Relaxed structures from a DFT study of B on O's site in MgZnO2 (Pmc21)

They can include metastable forms and reference structures, such as a clean host or a free molecule. Learned potentials proposed many of the starting structures, and made any amorphous part.

A periodic cell (BMg40O79Zn40, atomic moments summing to 0.7 μB), relaxed in r2SCAN:
160
Lattice="13.0582 0 0 6.5291 5.614 -10.3053 6.5291 11.228 5.1527" pbc="T T T"
Zn 14.607 7.649 -7.863
Mg 6.499 4.654 -7.755
Zn 18.397 7.523 -7.794
Mg 9.789 10.274 -7.775
Mg 16.29 4.332 -7.741
Mg 9.769 4.696 -7.73
Mg 13.059 4.686 -7.72
Zn 7.945 7.407 -7.686
Zn 11.373 7.497 -7.725
Mg 13.027 10.343 -7.72
Mg 16.344 10.254 -7.738
Mg 19.625 10.328 -7.725
B 16.49 6.845 -7.282
O 13.058 6.588 -7.167
O 11.417 9.391 -7.157
O 21.234 9.365 -7.174
O 9.717 6.574 -7.145
O 18.018 9.422 -7.148
O 14.649 9.474 -7.126
O 16.325 12.141 -7.127
O 22.848 12.145 -7.145
O 13.037 12.204 -7.123
O 19.601 12.193 -7.124
O 16.173 5.878 -6.493
Zn 8.149 3.773 -5.155
Zn 11.433 3.774 -5.153
Mg 9.773 6.602 -5.178
Mg 13.075 6.6 -5.189
Zn 8.163 9.384 -5.193
Zn 11.423 9.372 -5.162
Zn 17.937 9.354 -5.174
Mg 13.053 12.201 -5.154
Mg 16.318 12.185 -5.154
Mg 19.58 12.193 -5.154
Mg 22.85 12.187 -5.17
Zn 14.687 14.981 -5.156
Zn 21.206 14.986 -5.16
Zn 24.472 14.99 -5.164
Zn 4.863 3.734 -5.117
Zn 14.695 3.724 -5.116
Mg 6.499 6.644 -5.128
Zn 14.69 9.358 -5.147
Zn 17.947 14.979 -5.144
O 9.785 4.728 -4.579
O 13.075 4.729 -4.566
O 6.497 4.757 -4.605
Mg 16.289 6.44 -4.586
O 8.146 7.505 -4.561
O 11.423 7.484 -4.586
O 9.79 10.321 -4.555
O 19.583 10.314 -4.557
O 11.415 13.107 -4.563
O 14.687 13.1 -4.564
O 17.95 13.096 -4.562
O 21.222 13.098 -4.571
O 13.045 15.937 -4.558
O 16.315 15.93 -4.551
O 14.66 7.503 -4.484
O 17.934 7.491 -4.493
O 13.05 10.328 -4.548
O 16.321 10.316 -4.544
O 19.586 15.931 -4.545
O 22.842 15.949 -4.504
O 16.312 4.504 -4.29
Zn 4.903 1.859 -2.58
Zn 11.423 1.889 -2.559
Zn 14.682 1.859 -2.582
Mg 6.518 4.677 -2.613
Mg 9.795 4.692 -2.608
Mg 13.059 4.676 -2.589
Zn 8.164 7.501 -2.573
Zn 11.418 7.492 -2.594
Mg 9.788 10.266 -2.585
Mg 13.061 10.277 -2.579
Mg 16.319 10.303 -2.575
Mg 19.572 10.267 -2.585
Zn 11.456 13.033 -2.574
Zn 21.176 13.012 -2.581
Zn 14.692 13.122 -2.575
Zn 17.944 13.132 -2.572
Zn 8.163 1.882 -2.547
Zn 14.62 7.531 -2.499
Zn 17.989 7.526 -2.498
Mg 16.317 4.543 -2.358
O 16.308 6.513 -2.057
O 8.158 3.793 -2.043
O 11.419 3.787 -2.022
O 6.537 6.534 -1.964
O 9.79 6.554 -1.974
O 8.152 9.379 -1.987
O 11.427 9.374 -1.996
O 14.695 9.403 -1.959
O 17.937 9.395 -1.964
O 9.793 12.136 -1.975
O 13.086 12.135 -1.96
O 19.541 12.123 -1.966
O 16.315 12.174 -1.966
O 11.464 14.912 -1.963
O 21.138 14.869 -1.962
O 14.662 15.014 -1.996
O 17.937 15.02 -1.994
O 4.961 3.72 -1.934
O 14.623 3.716 -1.922
O 13.029 6.535 -1.947
Mg 13.092 0.956 -0.057
Zn 8.156 3.82 -0.058
Mg 6.509 0.95 -0.028
Mg 3.262 0.965 0.014
Zn 4.938 3.732 0.046
Zn 11.44 3.801 -0.03
Mg 6.531 6.595 0.007
Mg 9.793 6.589 0.002
Mg 13.045 6.599 0.017
Mg 16.316 6.589 -0.041
Zn 8.16 9.371 0.004
Zn 11.424 9.374 -0.005
Zn 14.698 9.395 0.03
Zn 17.935 9.395 0.024
Mg 9.792 12.183 0.002
Mg 13.073 12.19 0.014
Mg 16.318 12.224 0.004
Mg 19.564 12.182 0.01
Mg 9.819 1.02 0.064
Zn 14.657 3.724 0.063
O 8.113 1.927 0.463
O 11.513 1.926 0.496
O 3.271 4.713 0.542
O 1.638 1.85 0.602
O 4.895 1.853 0.595
O 6.533 4.735 0.62
O 9.794 4.716 0.591
O 13.062 4.742 0.616
O 8.161 7.491 0.592
O 11.417 7.499 0.597
O 14.697 7.495 0.567
O 17.94 7.494 0.559
O 9.792 10.315 0.606
O 13.054 10.317 0.608
O 19.582 10.308 0.606
O 16.317 10.358 0.626
O 11.433 13.068 0.588
O 14.688 13.126 0.6
O 17.949 13.121 0.593
O 21.207 13.056 0.588
Zn 4.874 7.505 2.557
Zn 8.172 7.488 2.583
Zn 11.415 7.495 2.586
Zn 14.703 7.508 2.566
Mg 6.524 10.262 2.569
Mg 9.791 10.281 2.578
Mg 13.051 10.268 2.574
Mg 16.317 10.319 2.595
O 19.58 12.128 3.141
O 8.16 9.375 3.164
O 11.42 9.378 3.173
O 14.697 9.385 3.164
O 17.935 9.382 3.162
O 13.06 12.133 3.159
O 9.793 12.152 3.188
O 16.326 12.173 3.223

A periodic cell (BMg40O79Zn40, charge +2, atomic moments summing to 0.6 μB), relaxed in r2SCAN:
160
Lattice="13.0582 0 0 6.5291 5.614 -10.3053 6.5291 11.228 5.1527" pbc="T T T"
Zn 18.641 7.526 -7.912
Mg 6.512 4.657 -7.786
Mg 9.783 4.674 -7.753
Zn 8.143 7.466 -7.781
Mg 9.844 10.277 -7.789
Mg 13.107 10.282 -7.777
Mg 16.379 10.258 -7.781
Mg 19.673 10.338 -7.767
Mg 16.313 4.638 -7.696
Mg 13.055 4.65 -7.729
Zn 11.423 7.48 -7.732
Zn 14.641 7.504 -7.68
O 9.771 6.554 -7.154
O 11.473 9.376 -7.19
O 14.741 9.367 -7.151
O 18.052 9.393 -7.237
O 21.277 9.374 -7.187
O 16.336 12.129 -7.164
O 13.058 12.164 -7.218
O 22.886 12.162 -7.223
O 13.06 6.525 -7.114
O 19.628 12.184 -7.142
O 16.199 6.426 -6.658
B 17.456 6.894 -6.399
Zn 17.967 9.504 -5.289
Zn 14.663 3.704 -5.153
Zn 8.167 3.754 -5.175
Zn 11.42 3.761 -5.164
Mg 9.745 6.584 -5.188
Mg 12.975 6.582 -5.152
Zn 8.193 9.384 -5.207
Zn 11.434 9.385 -5.192
Zn 14.666 9.385 -5.166
Mg 13.054 12.223 -5.226
Mg 16.322 12.199 -5.188
Mg 19.616 12.211 -5.168
Mg 22.875 12.21 -5.226
Zn 14.715 14.974 -5.192
Zn 17.978 14.975 -5.157
Zn 21.26 14.994 -5.157
Zn 24.486 14.991 -5.207
Zn 4.883 3.713 -5.138
O 17.771 7.288 -5.079
O 9.78 4.721 -4.567
O 13.063 4.715 -4.557
O 8.143 7.522 -4.552
O 11.358 7.507 -4.586
O 9.803 10.345 -4.593
O 16.34 10.295 -4.591
O 19.59 10.295 -4.588
O 13.051 10.361 -4.59
O 11.432 13.123 -4.603
O 14.69 13.095 -4.601
O 17.964 13.08 -4.592
O 21.255 13.102 -4.593
O 13.069 15.932 -4.592
O 16.338 15.914 -4.568
O 6.518 4.663 -4.523
Mg 16.043 6.437 -4.517
Mg 6.488 6.578 -4.502
O 14.514 7.559 -4.457
O 19.619 15.914 -4.546
O 22.89 15.966 -4.508
O 16.303 4.545 -4.415
Zn 4.937 1.809 -2.579
Zn 8.206 1.841 -2.604
Zn 14.712 1.841 -2.613
Zn 11.454 1.872 -2.61
Mg 6.551 4.519 -2.551
Mg 9.81 4.653 -2.598
Mg 13.056 4.654 -2.587
Zn 11.406 7.511 -2.602
Zn 8.29 7.569 -2.56
Mg 9.813 10.321 -2.617
Mg 13.042 10.333 -2.614
Mg 16.308 10.323 -2.618
Mg 19.599 10.306 -2.613
Zn 11.426 13.128 -2.612
Zn 14.678 13.131 -2.61
Zn 17.955 13.127 -2.603
Zn 21.235 13.105 -2.601
Mg 16.329 4.495 -2.465
Zn 14.504 7.593 -2.476
O 6.496 6.528 -2.247
O 16.256 6.502 -2.176
Zn 17.89 7.526 -2.104
O 8.208 3.721 -1.98
O 11.433 3.749 -2.021
O 14.647 3.709 -1.976
O 9.799 6.52 -1.973
O 8.172 9.415 -2.016
O 11.432 9.389 -2.017
O 14.683 9.446 -1.983
O 17.947 9.41 -2.038
O 9.812 12.176 -1.988
O 13.053 12.189 -1.991
O 16.314 12.18 -2.012
O 19.587 12.164 -2.012
O 11.434 15.018 -1.97
O 14.663 15.027 -2.006
O 17.94 15.001 -1.999
O 21.216 14.982 -1.983
O 4.932 3.687 -1.938
O 12.993 6.516 -1.948
Mg 13.145 0.938 -0.104
Mg 6.592 6.529 -0.101
Mg 16.251 6.534 -0.059
Mg 3.332 0.934 -0.03
Mg 6.602 0.941 0.018
Mg 9.885 0.981 -0.003
Zn 4.943 3.703 0.041
Zn 8.229 3.7 -0.003
Zn 14.684 3.725 -0.002
Zn 11.47 3.776 -0.046
Mg 9.823 6.571 -0.003
Mg 13.032 6.592 0.014
Zn 8.184 9.382 -0.02
Zn 11.435 9.379 -0.021
Zn 14.676 9.416 0.012
Zn 17.946 9.441 0.007
Mg 9.811 12.183 -0.015
Mg 13.07 12.197 -0.02
Mg 16.326 12.22 -0.042
Mg 19.589 12.191 -0.034
O 17.955 7.454 0.325
O 1.703 1.847 0.525
O 11.547 1.888 0.528
O 3.29 4.69 0.53
O 6.587 4.691 0.541
O 8.164 7.475 0.505
O 14.689 7.506 0.528
O 4.957 1.83 0.596
O 9.83 4.696 0.568
O 13.094 4.725 0.583
O 11.422 7.505 0.593
O 9.803 10.313 0.583
O 13.053 10.334 0.608
O 16.325 10.347 0.582
O 19.594 10.309 0.555
O 11.443 13.071 0.593
O 14.7 13.105 0.57
O 17.962 13.102 0.555
O 21.223 13.059 0.562
O 8.249 1.833 0.667
Zn 4.914 7.485 2.449
Zn 8.191 7.479 2.516
Zn 14.713 7.525 2.543
Mg 6.552 10.253 2.527
Zn 11.442 7.5 2.582
Mg 9.816 10.264 2.553
Mg 13.075 10.28 2.582
Mg 16.341 10.3 2.554
O 17.965 9.345 3.089
O 8.179 9.352 3.121
O 19.605 12.117 3.105
O 11.446 9.376 3.162
O 14.725 9.389 3.154
O 9.815 12.132 3.157
O 13.113 12.146 3.201
O 16.364 12.152 3.186

A periodic cell (BMg40O79Zn40, charge +5), relaxed in r2SCAN with forces of up to 0.18 eV/Å left:
160
Lattice="13.0582 0 0 6.5291 5.614 -10.3053 6.5291 11.228 5.1527" pbc="T T T"
B 19.585 7.103 -9.037
Mg 13.058 4.673 -7.752
Mg 13.058 10.288 -7.779
Mg 9.784 4.648 -7.732
Mg 16.333 4.644 -7.734
O 19.585 6.623 -7.717
Zn 11.447 7.5 -7.723
Zn 14.67 7.495 -7.721
Mg 9.852 10.342 -7.659
Mg 16.261 10.344 -7.662
Mg 19.587 10.376 -7.618
O 13.061 12.159 -7.173
O 9.831 6.489 -7.054
O 13.057 6.536 -7.135
O 16.286 6.486 -7.055
Zn 8.316 7.578 -7.145
Zn 17.798 7.579 -7.146
O 11.446 9.367 -7.142
O 14.67 9.365 -7.145
O 17.944 9.447 -7.134
O 21.227 9.445 -7.129
O 16.276 12.218 -7.122
O 19.588 12.232 -7.095
O 22.898 12.218 -7.12
Mg 6.529 4.728 -6.893
Zn 15.009 14.812 -5.345
Zn 24.17 14.803 -5.34
Zn 11.465 3.769 -5.223
Zn 14.658 3.767 -5.224
Mg 13.059 6.579 -5.167
Zn 14.646 9.355 -5.151
Mg 13.058 12.191 -5.204
Zn 17.973 15.038 -5.151
Zn 21.198 15.034 -5.154
Zn 4.742 3.658 -5.074
Zn 8.323 3.663 -5.073
Mg 9.885 6.509 -5.053
Mg 16.231 6.506 -5.054
Zn 11.472 9.356 -5.147
Zn 8.179 9.468 -5.065
Zn 17.935 9.471 -5.073
Mg 16.314 12.196 -5.14
Mg 22.862 12.193 -5.138
Mg 19.588 12.28 -5.121
O 6.53 4.708 -4.764
O 8.207 7.495 -4.704
O 17.906 7.497 -4.707
O 9.839 10.326 -4.573
O 16.276 10.328 -4.577
O 19.586 10.369 -4.573
O 11.458 13.126 -4.573
O 14.661 13.128 -4.574
O 17.921 13.155 -4.589
O 21.255 13.153 -4.587
O 19.587 15.97 -4.552
O 13.061 4.702 -4.534
O 11.46 7.486 -4.529
O 14.657 7.486 -4.53
O 13.06 10.353 -4.538
O 16.26 15.976 -4.534
O 22.914 15.969 -4.537
O 9.87 4.657 -4.439
O 16.252 4.654 -4.44
Mg 6.527 6.628 -4.389
Zn 11.288 1.758 -2.84
Zn 14.817 1.755 -2.839
Mg 6.527 4.503 -2.641
Mg 13.056 4.703 -2.597
Zn 8.318 7.519 -2.552
Zn 11.479 7.507 -2.553
Zn 14.633 7.508 -2.551
Zn 17.784 7.517 -2.555
Mg 9.836 10.293 -2.602
Mg 13.055 10.301 -2.566
Mg 16.272 10.295 -2.606
Mg 19.582 10.302 -2.591
Zn 11.468 13.135 -2.585
Zn 14.649 13.14 -2.584
Zn 17.941 13.121 -2.602
Zn 21.231 13.118 -2.598
Zn 4.889 1.806 -2.535
Zn 8.167 1.805 -2.538
Mg 9.878 4.575 -2.481
Mg 16.234 4.571 -2.482
O 6.524 6.506 -2.312
O 8.175 9.373 -2.075
O 17.929 9.373 -2.078
O 9.826 12.171 -2.059
O 16.288 12.172 -2.062
O 4.866 3.721 -2.003
O 8.19 3.721 -2.005
O 9.845 6.477 -1.972
O 16.262 6.472 -1.97
O 11.434 9.369 -1.976
O 14.676 9.37 -1.974
O 13.059 12.175 -1.953
O 19.584 12.174 -2.043
O 17.954 15.008 -2.025
O 21.221 15.007 -2.025
O 13.055 6.503 -1.9
O 11.412 15.007 -1.921
O 14.705 15.01 -1.92
O 11.571 3.583 -1.799
O 14.539 3.582 -1.799
Mg 13.055 2.33 -0.993
Mg 6.524 6.559 -0.185
Zn 8.159 9.388 -0.063
Zn 17.943 9.383 -0.064
Mg 9.829 12.158 -0.111
Mg 16.285 12.159 -0.114
Mg 19.585 12.192 -0.079
Mg 3.131 0.986 0.035
Mg 6.529 0.995 0.035
Mg 9.926 0.979 0.035
Zn 4.93 3.719 -0.009
Zn 8.13 3.712 -0.012
Mg 9.783 6.618 0.007
Mg 16.336 6.616 0.009
Zn 11.435 9.364 0.01
Zn 14.672 9.364 0.012
Mg 13.058 12.17 0.018
Mg 13.057 6.643 0.062
Zn 11.357 4.003 0.165
Zn 14.754 4.006 0.164
O 17.916 13.099 0.422
O 21.255 13.097 0.422
O 6.538 4.72 0.526
O 8.121 7.491 0.473
O 18.006 7.482 0.473
O 19.58 10.316 0.498
O 1.195 1.787 0.619
O 11.857 1.788 0.621
O 4.807 1.858 0.594
O 8.252 1.853 0.595
O 11.404 7.484 0.623
O 14.713 7.483 0.622
O 9.779 10.321 0.559
O 13.054 10.308 0.63
O 16.33 10.322 0.559
O 11.413 13.045 0.629
O 14.703 13.049 0.627
O 3.34 4.733 0.653
O 9.716 4.735 0.651
O 13.055 4.722 0.689
Zn 4.938 7.485 2.467
Zn 8.124 7.487 2.466
Mg 9.8 10.298 2.517
Mg 16.312 10.296 2.517
Mg 19.582 10.296 2.465
Zn 11.409 7.536 2.617
Zn 14.709 7.536 2.614
Mg 13.055 10.285 2.601
O 19.582 12.202 2.85
O 8.138 9.398 3.102
O 17.972 9.395 3.106
O 11.397 9.42 3.18
O 14.714 9.42 3.178
O 9.748 12.147 3.229
O 16.363 12.145 3.23
O 13.057 12.158 3.222

A periodic cell (BMg40O79Zn40, charge +4, atomic moments summing to 0.5 μB), relaxed in r2SCAN with forces of up to 0.34 eV/Å left:
160
Lattice="13.0582 0 0 6.5291 5.614 -10.3053 6.5291 11.228 5.1527" pbc="T T T"
B 19.582 7.118 -9.051
Mg 9.771 4.627 -7.783
Mg 16.343 4.624 -7.782
Mg 13.057 4.656 -7.791
Mg 13.057 10.283 -7.8
O 19.582 6.646 -7.73
Zn 11.442 7.482 -7.745
Zn 14.669 7.479 -7.741
Mg 9.853 10.334 -7.685
Mg 16.263 10.337 -7.682
Mg 19.588 10.372 -7.641
O 13.055 6.522 -7.158
Zn 8.318 7.574 -7.176
Zn 17.787 7.578 -7.167
O 11.445 9.351 -7.17
O 14.67 9.35 -7.172
O 13.057 12.141 -7.189
O 16.283 12.207 -7.161
O 22.89 12.204 -7.163
O 9.825 6.473 -7.083
O 16.286 6.47 -7.079
O 17.945 9.444 -7.143
O 21.23 9.442 -7.145
O 19.588 12.224 -7.112
Mg 6.527 4.709 -7.002
Zn 11.458 3.768 -5.257
Zn 14.661 3.766 -5.26
Mg 13.058 6.58 -5.187
Zn 11.466 9.365 -5.172
Zn 14.653 9.366 -5.173
Mg 13.059 12.19 -5.214
Mg 16.291 12.248 -5.179
Mg 22.886 12.247 -5.18
Zn 14.603 14.966 -5.243
Zn 17.917 15.024 -5.164
Zn 21.256 15.02 -5.165
Zn 24.571 14.967 -5.242
Zn 4.749 3.663 -5.086
Zn 8.309 3.668 -5.088
Mg 9.884 6.501 -5.081
Mg 16.231 6.498 -5.077
Zn 8.192 9.478 -5.086
Zn 17.934 9.477 -5.083
Mg 19.588 12.274 -5.139
O 6.529 4.711 -4.779
O 8.216 7.5 -4.715
O 17.9 7.498 -4.715
O 13.06 4.7 -4.559
O 11.456 7.487 -4.552
O 14.661 7.488 -4.551
O 13.059 10.338 -4.556
O 9.845 10.355 -4.606
O 16.277 10.354 -4.608
O 19.591 10.36 -4.576
O 11.467 13.137 -4.59
O 14.651 13.137 -4.591
O 17.926 13.139 -4.6
O 21.25 13.137 -4.6
O 16.198 15.935 -4.582
O 19.587 15.935 -4.59
O 22.974 15.933 -4.581
O 9.87 4.655 -4.452
O 16.247 4.652 -4.451
Mg 6.53 6.629 -4.418
Zn 11.265 1.755 -2.875
Zn 14.841 1.755 -2.876
Mg 6.529 4.507 -2.66
Mg 13.056 4.69 -2.617
Zn 8.327 7.518 -2.569
Zn 11.478 7.508 -2.569
Zn 14.641 7.51 -2.566
Zn 17.79 7.512 -2.567
Mg 9.842 10.302 -2.634
Mg 13.059 10.304 -2.582
Mg 16.277 10.301 -2.637
Mg 19.588 10.298 -2.59
Zn 11.473 13.133 -2.617
Zn 14.649 13.135 -2.618
Zn 17.94 13.109 -2.618
Zn 21.235 13.103 -2.619
Zn 4.89 1.803 -2.548
Zn 8.168 1.804 -2.549
Mg 9.879 4.574 -2.495
Mg 16.234 4.569 -2.494
O 6.53 6.507 -2.329
O 8.19 9.371 -2.086
O 17.929 9.367 -2.089
O 9.832 12.166 -2.065
O 16.287 12.166 -2.067
O 17.948 15.006 -2.057
O 21.223 15.003 -2.058
O 4.869 3.721 -2.019
O 8.189 3.721 -2.019
O 9.851 6.473 -1.981
O 16.264 6.469 -1.982
O 11.435 9.37 -1.992
O 14.684 9.372 -1.992
O 13.061 12.172 -1.957
O 19.586 12.17 -2.046
O 13.059 6.498 -1.932
O 11.401 14.995 -1.919
O 14.713 14.998 -1.92
O 11.569 3.571 -1.831
O 14.541 3.571 -1.83
Mg 13.054 2.288 -1.061
Mg 6.531 6.556 -0.188
Zn 8.178 9.374 -0.06
Zn 17.94 9.377 -0.067
Mg 9.84 12.148 -0.123
Mg 16.276 12.15 -0.125
Mg 19.586 12.187 -0.077
Mg 3.124 0.95 0.022
Mg 9.929 0.949 0.025
Mg 6.528 0.963 0.015
Zn 4.927 3.702 -0.025
Zn 8.136 3.699 -0.024
Mg 9.786 6.604 0.003
Mg 13.058 6.64 0.033
Mg 16.331 6.601 0.001
Zn 11.435 9.371 0.001
Zn 14.687 9.372 0.001
Mg 13.059 12.172 0.008
Zn 11.375 3.965 0.146
Zn 14.736 3.963 0.148
O 17.907 13.101 0.389
O 21.267 13.1 0.387
O 6.53 4.704 0.5
O 8.118 7.471 0.461
O 17.997 7.473 0.458
O 19.587 10.303 0.465
O 1.199 1.826 0.615
O 4.806 1.834 0.572
O 8.249 1.833 0.575
O 11.851 1.83 0.614
O 3.328 4.71 0.624
O 9.729 4.714 0.627
O 11.409 7.486 0.598
O 14.709 7.485 0.595
O 9.784 10.319 0.574
O 13.06 10.308 0.615
O 16.335 10.322 0.574
O 11.416 13.048 0.621
O 14.702 13.051 0.62
O 13.056 4.735 0.673
Mg 19.585 10.275 2.444
Zn 4.937 7.499 2.474
Zn 8.12 7.502 2.476
Mg 9.785 10.269 2.549
Mg 16.331 10.268 2.549
Zn 11.411 7.531 2.598
Zn 14.706 7.532 2.593
Mg 13.058 10.277 2.591
O 19.584 12.199 2.748
O 8.13 9.383 3.094
O 17.984 9.38 3.095
O 11.407 9.409 3.162
O 14.708 9.408 3.161
O 9.75 12.145 3.217
O 16.362 12.143 3.22
O 13.058 12.155 3.204

A periodic cell (BMg16O31Zn16, charge +3), relaxed in r2SCAN with forces of up to 0.24 eV/Å left:
64
Lattice="-6.5291 5.614 5.1527 -6.5291 5.614 -5.1527 -6.5291 -5.614 5.1527" pbc="T T T"
Mg -6.613 4.613 -2.628
O -8.207 3.755 -1.976
O -4.955 3.85 -1.98
O -9.749 6.48 -1.655
B -8.482 6.898 -1.327
Mg -3.297 0.962 -0.056
Mg -9.785 0.932 0.011
Zn -8.203 3.707 0.01
Zn -11.457 3.755 -0.013
Zn -4.913 3.753 0.002
Zn -11.436 9.362 0.007
Mg -6.535 0.973 0.068
Mg -10.009 6.47 0.477
O -11.48 1.831 0.56
O -8.184 1.844 0.628
O -4.861 1.863 0.634
O -6.567 4.636 0.62
O -13.048 4.736 0.599
O -13.073 10.354 0.575
O -9.83 4.581 0.718
O -11.555 7.537 0.678
Zn -14.187 2.018 2.127
Mg -9.838 -0.932 2.532
Mg -6.541 -0.931 2.548
Zn -11.229 2.021 2.465
Mg -3.286 -0.958 2.581
Zn -8.156 1.857 2.592
Zn -4.924 1.898 2.599
Mg -6.55 4.506 2.586
Mg -13.039 4.76 2.563
Zn -14.71 7.471 2.595
Mg -9.789 4.605 2.672
Zn -11.565 7.588 2.652
O -14.668 3.755 3.006
O -9.837 6.562 3.032
O -8.191 -1.779 3.126
O -4.921 -1.83 3.168
O -9.838 0.93 3.155
O -6.508 0.926 3.174
O -8.177 3.714 3.243
O -4.876 3.738 3.184
O -11.475 3.757 3.187
O -16.333 6.509 3.21
O -13.09 6.567 3.262
Mg -6.451 -4.731 4.922
Zn -14.687 3.878 4.985
Zn -8.183 -1.678 5.127
Mg -9.841 0.981 5.129
Mg -6.589 0.996 5.143
O -14.747 1.664 5.127
Zn -8.188 3.732 5.219
Zn -11.445 3.771 5.174
O -8.086 -3.706 5.395
O -9.839 -0.884 5.728
O -11.434 1.906 5.75
O -16.305 4.651 5.719
O -13.097 4.673 5.736
O -8.219 1.858 5.768
O -9.814 4.751 5.766
Mg -13.064 0.937 5.873
Mg -9.813 -0.949 7.685
Zn -11.276 1.956 7.731
O -13.091 0.916 8.02
Zn -14.734 1.962 8.191

A periodic cell (BMg40O79Zn40, charge +2, atomic moments summing to 0.7 μB), relaxed in r2SCAN:
160
Lattice="13.0582 0 0 6.5291 5.614 -10.3053 6.5291 11.228 5.1527" pbc="T T T"
O 17.678 7.288 -9.473
B 17.504 6.972 -8.148
Mg 16.287 4.502 -7.822
Mg 13.033 4.642 -7.758
Zn 14.523 7.55 -7.835
Mg 13.082 10.305 -7.786
Mg 6.51 4.645 -7.713
Mg 9.783 4.664 -7.74
Zn 8.223 7.503 -7.661
Zn 11.43 7.498 -7.733
Mg 16.387 10.228 -7.656
Mg 9.846 10.307 -7.733
Mg 19.647 10.317 -7.723
O 16.375 6.555 -7.47
O 11.471 9.376 -7.163
O 14.704 9.354 -7.166
O 16.321 12.132 -7.151
O 9.819 6.533 -7.112
O 13.058 6.508 -7.129
O 18.068 9.344 -7.064
O 21.279 9.412 -7.127
O 13.064 12.151 -7.149
O 19.605 12.165 -7.122
O 22.882 12.176 -7.149
Zn 18.977 7.547 -6.826
Mg 16.378 6.575 -5.267
Zn 11.424 3.746 -5.172
Zn 14.669 3.739 -5.157
Mg 13.083 6.55 -5.154
Zn 11.448 9.363 -5.16
Zn 14.671 9.362 -5.157
Mg 13.056 12.188 -5.171
Mg 16.302 12.217 -5.172
Mg 19.594 12.194 -5.152
Mg 22.867 12.202 -5.172
Zn 21.159 14.931 -5.206
Zn 24.485 14.948 -5.202
Zn 14.662 14.99 -5.167
Zn 17.927 14.978 -5.166
Zn 4.898 3.737 -5.148
Zn 8.189 3.743 -5.149
Mg 9.848 6.569 -5.138
Zn 8.214 9.371 -5.135
Zn 17.971 9.478 -5.062
O 14.757 7.453 -4.653
O 18.04 7.476 -4.72
O 16.321 4.734 -4.627
O 11.476 7.481 -4.56
O 9.836 10.337 -4.553
O 13.072 10.32 -4.554
O 16.302 10.333 -4.567
O 11.436 13.1 -4.56
O 14.674 13.116 -4.576
O 17.949 13.09 -4.586
O 21.226 13.082 -4.565
O 16.293 15.932 -4.555
O 19.566 15.923 -4.572
O 22.815 15.858 -4.609
O 6.539 4.631 -4.491
O 9.807 4.701 -4.527
O 13.049 4.685 -4.536
O 19.639 10.325 -4.524
O 13.021 15.948 -4.511
Mg 6.666 6.545 -4.373
O 8.305 7.53 -4.437
Zn 4.837 1.84 -2.595
Zn 8.132 1.844 -2.618
Zn 11.398 1.841 -2.609
Zn 14.644 1.86 -2.561
Mg 9.812 4.631 -2.563
Mg 13.045 4.63 -2.568
Mg 16.299 4.646 -2.635
Zn 11.46 7.485 -2.569
Zn 14.682 7.47 -2.64
Zn 17.875 7.524 -2.565
Mg 9.819 10.307 -2.58
Mg 13.053 10.276 -2.579
Mg 16.297 10.301 -2.585
Mg 19.613 10.294 -2.559
Zn 11.438 13.09 -2.574
Zn 14.674 13.121 -2.591
Zn 17.936 13.106 -2.6
Zn 21.202 13.078 -2.583
Mg 6.52 4.517 -2.506
Zn 8.354 7.56 -2.44
O 6.55 6.524 -2.211
O 4.842 3.724 -1.992
O 8.194 3.713 -1.975
O 14.685 3.746 -1.985
O 13.083 6.507 -1.988
O 16.323 6.518 -2.022
O 14.687 9.34 -2.036
O 11.424 9.361 -1.986
O 17.954 9.379 -2.047
O 9.792 12.174 -1.968
O 13.06 12.151 -1.979
O 16.304 12.167 -1.995
O 19.566 12.161 -1.978
O 11.415 15.002 -1.986
O 14.67 15.019 -1.981
O 17.935 14.985 -2
O 21.187 14.976 -1.992
O 11.426 3.695 -1.915
O 9.867 6.479 -1.896
O 8.186 9.416 -1.945
Mg 9.585 0.834 -0.112
Mg 6.43 0.935 -0.057
Mg 6.538 6.579 -0.127
Mg 3.203 0.961 0.01
Zn 4.859 3.739 -0.002
Zn 8.165 3.742 -0.001
Zn 14.702 3.743 0
Zn 11.402 3.823 0.027
Mg 13.066 6.566 -0.014
Mg 16.32 6.566 -0.034
Zn 11.414 9.349 0.007
Zn 14.671 9.337 -0.043
Zn 8.165 9.393 0.047
Zn 17.959 9.376 -0.026
Mg 9.776 12.186 0.003
Mg 13.046 12.18 -0.008
Mg 16.311 12.182 -0.025
Mg 19.573 12.203 -0.016
Mg 12.999 0.959 0.057
Mg 9.813 6.545 0.076
O 8.063 1.844 0.524
O 6.522 4.717 0.52
O 8.15 7.469 0.531
O 17.976 7.471 0.496
O 16.314 10.297 0.541
O 1.564 1.867 0.648
O 4.843 1.862 0.589
O 3.253 4.708 0.602
O 13.044 4.67 0.612
O 11.444 7.464 0.602
O 14.697 7.461 0.563
O 9.8 10.32 0.621
O 13.057 10.302 0.569
O 19.572 10.335 0.599
O 11.41 13.09 0.577
O 14.684 13.087 0.564
O 17.938 13.094 0.58
O 21.201 13.094 0.604
O 9.79 4.651 0.674
Zn 4.925 7.484 2.509
Zn 8.156 7.484 2.545
Mg 16.312 10.233 2.51
Mg 13.04 10.261 2.536
Zn 11.438 7.49 2.591
Zn 14.706 7.483 2.551
Mg 9.779 10.273 2.588
Mg 19.572 10.294 2.573
O 8.137 9.366 3.149
O 14.674 9.367 3.125
O 17.951 9.36 3.124
O 13.022 12.138 3.136
O 16.298 12.108 3.123
O 11.413 9.372 3.158
O 9.743 12.141 3.196
O 19.533 12.156 3.253
